Simulation summary

Task: estimate the HSE06 result for the Re_{Si} defect in amorphous Si₂N₂O (remark: this method missed its lab check in oxides; a learned potential made the glass).
Answer: trap level σ over sites (vertical transition +1 → 0, energies from Ev) 0.52 eV, trap level σ over sites (vertical transition 0 → +1, energies from Ev) 0.39 eV, trap level σ over sites (vertical transition 0 → -1, energies from Ev) 0.42 eV and trap level σ over sites (vertical transition -1 → 0, energies from Ev) 0.91 eV

Q: What does HSE06 give for the Ga_{Si} defect in amorphous SiO₂ (remark: this method missed its lab check; a learned potential made the glass; HSE06 spreads holes too much in silica)?
A: The trap level σ over sites (vertical transition 0 → -1, energies from Ev) is 0.30 eV, the trap level σ over sites (vertical transition -1 → 0, energies from Ev) is 0.09 eV and the trap level σ over sites (vertical transition -2 → -1, energies from Ev) is 0.49 eV.